{"formula": "a free-standing (-111) film of 2 cation layers cut from monoclinic (P21/c) Hf0.5Zr0.5O2", "case": "Hf and Zr in alternate planes, with 4 × (O replaced by 2 F) on each face per 44 Å² cell", "xc": "PBEsol on r2SCAN+rVV10 geometries", "remark": "not checked against measurements; it may have no barrier to the lower form; only metastable", "γ_surf (mean of both faces, relative to the crystal and free HF and H2O at 0 K) [J/m^2]": -0.8, "relative energy ΔE with the bulk m-phase (P21/c) and isolated HF and H2O at 0 K as reference states [meV per cation]": -563.5, "substitution energy per O replaced with 2 F, relative to the clean slab, with HF as reactant and H2O as by-product (negative if exothermic) [eV]": -1.317, "absolute difference in E_vac between the top and bottom surfaces [eV]": 0.50}
{"formula": "solid Hf(C5Me5)(C9H13N2)(Me)2 (C9H13N2 has SMILES CC(C)(C)N=Cc1ccc[n-]1)", "case": "P21/c molecular crystal with 4 formula units in the primitive unit cell", "xc": "rev-vdW-DF2", "remark": "this method missed its lab check on differences between like compounds; this functional's sublimation energies depend on the pseudopotentials", "electronic sublimation energy (no vibrational corrections) [kJ mol⁻¹]": 136.4, "ΔH_sub(298 K) estimated as ΔE_static − 2RT [kJ mol⁻¹]": 131.5, "energy cost of breaking up the lattice into free molecules without geometry relaxation [kJ mol⁻¹]": 139.6, "negative of the monomer deformation energy in the crystal (−E_def) [kJ mol⁻¹]": -3.2}